compound & system & functional & remark & result \\
\hline
H_i near the Al$_{2}$O$_{3}$/Al$_{0.25}$Ga$_{0.75}$N(0001) interface & 5.0 Å into the Al0.25Ga0.75N from interface 2, the N face, (000-1), of Al0.25Ga0.75N against Al2O3, bonded to 1 Ga + 1 N at charge +1, bonded to 1 Al + 2 Ga at charge -1 & HSE06 & one site in one model; one charge is only metastable; this method missed its lab check & transition level above valence band of Al0.25Ga0.75N (+1/0) 3.74 eV; transition level below conduction band of Al0.25Ga0.75N (+1/0) -0.03 eV; transition level above valence band of amorphous Al2O3 (+1/0) 4.79 eV; transition level below conduction band of amorphous Al2O3 (+1/0) 0.65 eV \\
interstitial H near the interface of Si$_{3}$N$_{4}$ on the polar faces of Al$_{0.25}$Ga$_{0.75}$N & in Al$_{0.25}$Ga$_{0.75}$N, 5.8 Å from interface 2 on its N face (000$\bar{1}$) facing Si$_{3}$N$_{4}$, relaxed with 1 N bond(s) at charge +1 and 3 Al bond(s) at charge -1 & r2SCAN & one site in one model; its depth differs with its charge; the same calculation in HSE06 missed its lab check & transition level above valence band of Al0.25Ga0.75N (+1/-1) 2.64 eV \\
gallium dangling bond back-bonded to three nitrogen atoms near the interface of SiO$_{2}$ on polar Al$_{0.25}$Ga$_{0.75}$N faces & 0.6 Å from interface 1 on the Al$_{0.25}$Ga$_{0.75}$N side, metal-face Al$_{0.25}$Ga$_{0.75}$N(0001) in contact with SiO$_{2}$ & HSE06 & one site in one model; this method failed its lab check on Si and SiC & transition level above valence band of Al0.25Ga0.75N (+1/0) 3.08 eV \\